First-principles data

gaseous MnH(CO)3, name: tricarbonylhydridomanganese by ωB97X-D3(BJ) (remark: a ground state's spin is unsure) -> zero-point energy 0.833 eV, lowest harmonic wavenumber 47 cm-1, highest harmonic wavenumber 2203 cm-1
aluminum nitride (P63mc, no. 186), ordered alloy with Ca substituting for 1 of 8 Al atoms, wurtzite structure, neutral Al7CaN8 cell of symmetry Cm, in tension along [0001], other stresses relaxed by HSE06 on r²SCAN geometries (remark: not checked against measurements; the cell distorts with no load, and only one orientation of that was followed; earlier instabilities weren't tested) -> ideal tensile strength (estimated at r2SCAN's peak strain) 29.8 GPa
a 4-layer stack of H-MoTe2 in AbA BcB AbA BcB stacking, sites lettered from the bottom, anions in capitals by rev-vdW-DF2 with spin-orbit coupling (remark: not checked against measurements) -> mean electrostatic potential at layer 2's atoms minus layer 1's (from the bottom) -45.1 mV, mean electrostatic potential at layer 3's atoms minus layer 2's (from the bottom) 51.6 mV, mean electrostatic potential at layer 4's atoms minus layer 3's (from the bottom) -62.1 mV
(001)-oriented freestanding β-Ga2O3 (C2/m) film 6 cation layers thick, indexed on a 12.2 × 3.0 × 5.8 Å cell, 2×1 cell, with 4 H2O taken up on each face per 37 Å² cell by r²SCAN+rVV10 (remark: the same calculation in HSE06 missed its lab check; some molecules are loosely bound and turn easily; sensitive to the arrangement of H; the k-mesh can miss a band edge) -> ionisation energy (from the bulk band edge, mean of both faces) 7.33 eV
amorphous SiO2 with 4.1 OH per nm², N atom (in C8H25N4Sn; bonded to 2 C and Sn; accepting an H bond from O) of reacted Sn(NMe2)4 (turned into C8H25N4Sn (with H from the slab, on O)), coverage 0.69 per nm² by HSE06 ΔSCF on r²SCAN+rVV10 geometries (remark: not checked against measurements; one small patch, and a learned potential made the glass; the surface is metastable, as it has a lower form; other products may be lower) -> core-level N 1s binding-energy shift (relative to N bonded to 2 C and Sn in gaseous Sn(NMe2)4) 1.02 eV
gas-phase formation of SiH3SiHI2 and SiH4 from SiH2I2 and Si2H6 by silylation by PBE0-D3(BJ)//ωB97X-D3(BJ) (remark: not checked against measurements) -> reaction enthalpy at 298 K -9.4 kJ/mol
aqueous Si-Br bond hydrolysis in the halogen-etched Si model cluster SiH2(SiH3)-Br, 3 further explicit waters, in pure water, associative path by PBE0-D3(BJ)/SMD//B3LYP-D4 (remark: this method missed its lab check; in ωB97M-V/SMD it lies below a neighboring minimum, so is no barrier from that side) -> Gibbs energy of the second transition state relative to the separated reactants (Si-Br breaks and H transfer, 25 °C) 7.0 kJ/mol
reaction CO2* → CO* + O* on Al/Ni-terminated NiAl(110) precovered with 4.3 CO per nm², 0.94 nm² cell by rev-vdW-DF2 (remark: this method missed its lab check on clean surfaces' barriers; the saddle is mainly another motion than the bond's breaking) -> activation barrier from the adsorbed reactant 0.49 eV, reverse activation barrier from the separately adsorbed products 1.38 eV, energy of the transition state less that on the clean surface, both relative to the gas -0.22 eV
bixbyite (Ia-3) Y2O3 with a hydroxylated (111) face carrying bridging OH at an areal density of 3.1 nm⁻², Mo atom (in ClMoO2; bonded to 2 O and Cl, and to O of the surface) of the adsorbed product of the step O-H* + MoO2Cl2 → O-MoO2Cl* + HCl, coverage 0.52 per nm² by PBEsol ΔSCF on r²SCAN+rVV10 geometries (remark: its lab check passed, but had no case like this; its calibration, in a metal, may not carry over; the product may have lower forms; less sure, as electrons probably drifted into a level that the hole pulls down; functionals disagree widely; less sure for a transition metal in a compound) -> core-level Mo 3d5/2 binding energy (from the vacuum level of the adsorbate-free surface, calibrated to one measured line) 236.33 eV
single Pt atom adsorbed at a close-packed step of Mo(110) by transition-state theory on PBEsol with r²SCAN+rVV10's prefactor (remark: the same calculation in r2SCAN+rVV10 missed its lab check on barriers) -> rate per path of hopping on the terrace (25 °C) 51 s⁻¹, rate per path of hopping on the terrace (100 °C) 6000 s⁻¹, rate per path of hopping on the terrace (250 °C) 1.4e+06 s⁻¹, rate per path of hopping on the terrace (400 °C) 2.8e+07 s⁻¹
otherwise H-covered GaN(0001), reaction CH3* + H* → CH4(g) (recombinative desorption) at two neighbouring top atoms (Al-CH3 and Ga-H), H on three top atoms in four, 1.05 nm² cell by HSE06-D3(BJ)//r²SCAN+rVV10 (remark: r2SCAN+rVV10 missed its lab check on barriers) -> activation barrier 2.33 eV
reaction 14/3 RhAl(s) + [RhCl(PF3)2]2(g) → 4 AlF3(s) + 28/9 Rh2P(s) + 4/9 RhP2(s) + 1/3 [AlCl3]2(g) by optB88-vdW//rev-vdW-DF2 (remark: this method missed its lab check, putting depositions too far uphill) -> electronic reaction energy -20.74 eV, reaction free energy with each gas at 1 bar (200 °C) -19.33 eV, reaction free energy with each gas at 1 bar (300 °C) -19.03 eV, reaction free energy with each gas at 1 bar (400 °C) -18.74 eV
Ag in place of one Si atom 1.9 Å below the Si-terminated PtSi(011) surface, axes b < a < c by rev-vdW-DF2 (remark: this method missed its lab check on pure metals) -> substitution energy (Ag taken from solid Ag, Si returned to solid Si) 1.65 eV, segregation energy (from the like site 5.1 Å deep, negative if this site is favored) 0.46 eV
aluminum antimonide, tungsten interstitial by r²SCAN+rVV10 with HSE06 band edges (remark: a lower state may be missing) -> zero phonon line (electron capture at charge +1) 1.12 eV, relaxation energy (electron capture at charge +1) 0.13 eV, mean phonon energy (electron capture at charge +1) 27 meV, lower bound on the Huang Rhys factor (electron capture at charge +1) 4.9, classical barrier to nonradiative capture (electron capture at charge +1) 1.80 eV, emission width at 300 K (electron capture at charge +1) 0.21 eV
Rh(CH2CHCHCH2)(ads) → Rh(ads) + CH2CHCHCH2(ads) on Rh(211) by r²SCAN+rVV10//rev-vdW-DF2 (remark: the same calculation in rev-vdW-DF2 missed its lab check; the saddle is mainly another motion than the bond's breaking; the slab's lower magnetic state isn't used) -> activation barrier from the adsorbed reactant 0.29 eV
reactant complex of the gas-phase ligand exchange Rh(acac)3 + BH3 → RhH(acac)2 + BH2OC(CH3)(CHC(CH3)(O)), singlet; acac: acetylacetonate by ωB97M-V//ωB97X-D3(BJ) (remark: not checked against measurements) -> enthalpy at 298 K relative to the separated reactants -66.2 kJ/mol
tetragonal (P42/nmc) HfO2 with uncompensated O vacancies on 4.69% of the O sites, stress-free, Hf32O61 cell by DFT (LDA) (remark: the same calculation in r2SCAN+rVV10 missed its lab check; the cell is held, and may deform if free) -> mean static permittivity (at fixed strain) 56.0, lowest principal static permittivity (at fixed strain) 19.0, middle principal static permittivity (at fixed strain) 67.9, highest principal static permittivity (at fixed strain) 81.0
the aqueous reaction CH3C(O)OOH + SiF(OH)2(SiH3) → CH3COOH + SiF(OH)2(OSiH3), undissociated molecules at 1 mol/L in pure water, no explicit solvent by LC-ωPBE-D3(BJ)/SMD//B3LYP-D4 (remark: checked against only a few measurements) -> Gibbs energy of reaction at 25 °C -537.0 kJ/mol
polar o-Hf0.5Zr0.5O2 with 6.25% of the cations replaced by Y and 1.56% of the O sites left vacant as compensation, (001) film at +2% biaxial strain, one quasi-random Hf15Zr15Y2O63 cell, single domain, axis 1 the long one and 3 along the polarization as counted from fluorite by r²SCAN+rVV10 (remark: not checked against measurements) -> piezoelectric constant e33 -1.99 C/m², piezoelectric constant e31 -2.60 C/m², piezoelectric constant e32 -1.86 C/m², piezoelectric constant e15 -0.49 C/m², piezoelectric constant e24 0.47 C/m²
complex formation step C6H15NO3 + [Al(H2O)6]³⁺ ⇌ [Al(C6H16NO3)(OH)(H2O)4]³⁺ + H2O in aqueous medium, ligand, in any protonation state: triethanolamine by ωB97M-V/SMD//B3LYP-D4 with 12 explicit outer waters (remark: this method missed its lab check; the method's mean absolute error on like measurements is 1.8 log units) -> log10 of the binding constant at 25 °C 4.4, standard Gibbs energy of reaction at 25 °C -24.9 kJ/mol
amorphous indium gallium zinc oxide with an atomic ratio of In:Ga:Zn = 2:1:1, In atom (bonded to 4 O; to 5 O without the defect; 2.58 Å from the defect) at an O vacancy (charge 0; the missing O was bonded to 3 In and 1 Zn; nearest metals In at 1.8 Å, In at 2.0 Å, Zn at 2.1 Å, In at 2.6 Å and Ga at 3.3 Å) by DFT-r2SCAN (remark: such values missed their lab check, which had only other elements; a learned potential made the glass) -> quadrupole coupling C_Q of ¹¹⁵In -202 MHz, field-gradient asymmetry η 0.70
the reaction SiH4* → SiH3* + H* on Si-terminated Mo5Si3(110) by harmonic transition-state theory on optB88-vdW//rev-vdW-DF2 (remark: the same calculation in rev-vdW-DF2 missed its lab check on barriers; it probably has a faster way to split; only an estimate, as no saddle converged) -> log10 of the forward rate constant in s⁻¹ (200 °C) 11.4, log10 of the forward rate constant in s⁻¹ (300 °C) 11.7, log10 of the forward rate constant in s⁻¹ (400 °C) 11.9, log10 of the backward rate constant in s⁻¹ (300 °C, per site at unit coverages) 5.0, log10 of the reaction probability per collision from the gas (300 °C) 0.0
unmodified Cu2O (111) surface, ordered monolayer of the sulfonic acid C6H6O3S (R-SO3H → RSO3* + H*, R = phenyl, H* on a surface anion), 4.84 molecules per nm², 3 per cell by rev-vdW-DF2 (remark: this kind of calculation missed its lab check; such tilts were far too large; a non-stoichiometric surface may be more stable; not every molecule is bonded to the surface; protons moved, so the layer isn't quite the equation's product; includes a rearrangement of the surface) -> mean tilt of the tails from the surface normal 14 degrees
hydroxylated monoclinic HfO2(-111), with 2.3 terminal OH and 2.3 bridging OH per nm², band of the bend of OH bonded to Hf and Zn (the higher in wavenumber of 2 such; one mode per cell) at the reacting site after the step O-H* + ZnEt2 → O-ZnEt* + C2H6, 1.3 nm² cell by rev-vdW-DF2 (remark: not checked against measurements; the product may have lower forms) -> infrared intensity (per cell, field normal to the surface) 40 km/mol
AlHCl on Al-terminated θ-CuAl2(001) by rev-vdW-DF2 -> net Bader charge on the adsorbate -0.07 e, work function change on adsorption (one adsorbate per 1.46 nm²) 0.61 eV, highest harmonic wavenumber of the adsorbate 1409 cm-1
amorphous Al2O3 with 7.2 OH per nm², Mo(CO)6 adsorbed on a full inhibitor layer of 1-octanethiol (bound by OctSH + OH* → C8H17S* + H2O; 4.5 per nm²), less one molecule per cell,, 1.11 nm² cell by transition-state theory on optB88-vdW//r²SCAN+rVV10 (remark: not checked against measurements; one patch of a glass that a learned potential made; the slab has a lower form; with estimated vibrations) -> Arrhenius activation energy of molecular desorption (250 °C) 0.49 eV, log10 of the rate constant of molecular desorption in s⁻¹ (150 °C) 10.5, log10 of the rate constant of molecular desorption in s⁻¹ (250 °C) 11.7, log10 of the rate constant of molecular desorption in s⁻¹ (350 °C) 12.4
amorphous indium gallium oxide with an atomic In:Ga ratio of 1:5, Ga atom (bonded to 5 O at 1.84 to 2.05 Å), defect-free, quenched sample 2 by r²SCAN with semicore states (remark: such values missed their lab check; a learned potential made the glass) -> quadrupole coupling C_Q of ⁷¹Ga 19.9 MHz
the aqueous conversion of [Ag(C2H8N2)(H2O)2]⁺ (roughly tetrahedral, singlet, ligand bound by 2 amine N) to [Ag(C2H8N2)(H2O)]⁺ (linear, singlet, ligand bound by 1 amine N), balanced by liquid water; ligand, in any protonation state: ethylenediamine by r²SCAN-D4/SMD//B3LYP-D4 with no outer waters (remark: not checked against measurements) -> standard Gibbs energy change at 25 °C 5.6 kJ/mol
Si–O cleavage reaction Si(OH)3–OGa(OH)2(H2O) + F⁻ in water (gallium silicate cluster model), 3 further explicit waters, etchant at 1 mol/L, associative path by PBE0-D3(BJ)/SMD//B3LYP-D4 (remark: this method missed its lab check; includes the metal's uptake of water; the metal may hold too few waters; forms with a further bridge, which can be much lower, were left out) -> Gibbs energy of the reactant complex relative to the separated reactants (25 °C) -22.1 kJ/mol, Gibbs energy of the first transition state relative to the separated reactants (Si-F forms, 25 °C) 53.9 kJ/mol, Gibbs energy of the intermediate relative to the separated reactants (adduct, 25 °C) 4.7 kJ/mol, Gibbs energy of the second transition state relative to the separated reactants (Si-O breaks, 25 °C) 12.1 kJ/mol, Gibbs energy of the product complex relative to the separated reactants (25 °C) -18.7 kJ/mol
amorphous indium gallium zinc oxide with an atomic ratio of In:Ga:Zn = 2:1:3, O atom (bonded to 1 In and 3 Zn at 2.00 to 2.14 Å), defect-free, quenched sample 2 by r²SCAN with semicore states (remark: such values missed their lab check; a learned potential made the glass; the sign means little, as η is near 1) -> quadrupole coupling C_Q of ¹⁷O -1.79 MHz
InGaZnO4 in a low-density amorphous state at 5.53 g/cm³, O atom (bonded to 2 Ga and 1 Zn; 3.09 Å from the defect) at an O vacancy holding one H (charge -1; as H on metal; the missing O was bonded to 1 In, 1 Ga and 2 Zn; nearest metals Ga at 1.9 Å, Zn at 2.0 Å, In at 2.2 Å, Zn at 2.7 Å and Ga at 3.5 Å) by HSE06 on r²SCAN geometries (remark: such values missed their lab check; a learned potential made the glass; it may ionize in a larger cell; metals trap two of the electrons, and in HSE06 such forms are almost never as stable as charge +1) -> quadrupole coupling C_Q of ¹⁷O 5.26 MHz
Ru(C2H5)(CO)2 adsorbed on Ru(10-11) by rev-vdW-DF2 (remark: some starts fell apart, so it may be short-lived) -> Ru-O bond length within the adsorbate 2.29 Å, longest C-O bond length within the adsorbate 1.25 Å